We ran r2SCAN meta-GGA on Ga3AlN4 (Pm) and found that its single-axis r.m.s. amplitude of vibration of N at 0 K is 4.8 pm, its single-axis r.m.s. amplitude of vibration of N at 300 K is 6.0 pm, its single-axis r.m.s. amplitude of vibration of Al at 0 K is 4.2 pm, its single-axis r.m.s. amplitude of vibration of Al at 300 K is 5.7 pm, its single-axis r.m.s. amplitude of vibration of Ga at 0 K is 3.5 pm and its single-axis r.m.s. amplitude of vibration of Ga at 300 K is 5.7 pm.